Calculated properties

Rb₃Sc₂Cl₉ (112̄0) (R3̄c), Rb₂Cl₂-terminated, with RbCl beneath
functional: r2SCAN+rVV10
isotropic part of the surface stress tensor (positive for tension): 0.0 N/m